Simulation summary

Formula	Space group	Case	Theory	Remark	Result	measured
hexagonal Mn2Co3Si	P6_3/mmc, no. 194	-	DFT-PBEsol	-	cell volume per atom 11 A^3/atom	-
rhombohedral Y2PbTe	R-3m, no. 166	temperature: 300	r2SCAN+rVV10	-	Γ_4ph/Γ_total of heat-carrying phonons at 300 K (r2SCAN, BTE) 9.6 %; phonon MFP at 50% of cumulative κ_L at 300 K from the Boltzmann transport equation with r2SCAN 40.6 nm	-
orthorhombic BaCaSn	Pnma, no. 62	-	hybrid DFT (HSE06)	with a line 91% as strong at 159 cm⁻¹	HSE06 frequency of the most intense IR mode 76 cm-1	-
HgSb4Te7	P-3m1	-	HSE06+D3	-	formation energy per atom -0.1 eV per atom	-
Pt3Si	Pnma	-	DFT (r2SCAN)	-	formation energy per atom -0.5 eV per atom	Pt3Si (phase not stated): formation enthalpy = -0.546 eV/atom (298 K)
monoclinic ordered CdGeAs0.5P1.5	C2, no. 5	-	hybrid DFT (HSE06)	-	cell volume per atom 23 A^3/atom	-
cubic In4Bi3As	Pm-3m, no. 221	-	r2SCAN+rVV10	-	D_calc 8.47 g/cm^3; decomposition energy (negative if stable) 153 meV per atom; crystal binding energy relative to isolated atoms 2.63 eV per atom; D(E_F) 0.58 per eV per atom	-
ScNb3O9	P21/m	(100) surface	DFT (r2SCAN)	-	ionisation energy 8.2 eV	-
monoclinic CuHgMn2O6	C2/m, no. 12	temperature: 300	Boltzmann equation in the hybrid HSE06	-	mode-averaged relative phonon linewidth ⟨Γ/ω⟩ (HSE06 + BTE, 300 K) 0.99 %; ratio of coherences' conductivity κ_C to total lattice thermal conductivity at 300 K (Boltzmann equation, HSE06) 0.63 %	-
tetragonal Mg3Ta2O8	I4_1/a, no. 88	(101) surface plane	DFT (r2SCAN)	-	γ_surf 1.1 J m-2	-
La2MgTiO6	P21/c	-	HSE06 with independent particles	-	Abbe number from the HSE06 band structure 35.3; electronic contribution to the relative permittivity from HSE06 bands at the independent-particle level 4.28; α at 193 nm based on the HSE06 electronic structure 45.88 per μm	-
HgGa4Sb4Te	R3m	temperature: 300, mass of: Hg, mass: 69.7	Boltzmann equation in r2SCAN, with Hg's mass set to 69.7	-	off-diagonal share of the phonon thermal conductivity at 300 K from r2SCAN Boltzmann transport with one atomic species assigned a different mass 2.75 %; relative weight of four-phonon processes in the scattering of heat-conducting phonons at 300 K after changing the mass of one atomic species (r2SCAN Boltzmann transport) 25.9 %; κ-weighted median phonon MFP at 300 K with mass substitution on one element (Boltzmann transport, r2SCAN meta-GGA) 30.6 nm; BTE-calculated LTC along the a axis at 300 K using r2SCAN with one element assigned a different mass 5.67 W/(m K); κ_L along b at 300 K (r2SCAN, phonon BTE, modified mass for one element) 5.67 W/(m K); c-axis lattice thermal conductivity at 300 K from the Boltzmann transport equation in r2SCAN with the atomic mass of one element altered 2.25 W/(m K)	-
CaMnC	P42/nnm	-	DFT (r2SCAN)	-	net magnetization 0.0 μB per atom	-
PdTeSe	P-3m1	-	rev-vdW-DF2	-	net magnetization 0.0 μB per atom	-
Zr2MoPd	P4/mmm	-	DFT (r2SCAN)	-	net magnetization 0.0 μB per atom	-
orthorhombic Ta2O5	Pmmn, no. 59	-	r2SCAN with independent particles and HSE06's gap, at 589 nm	-	refractive-index anisotropy Δn at 589 nm (when below the direct energy gap) 0.291; sub-direct-gap refractive index n(589 nm) 2.14	-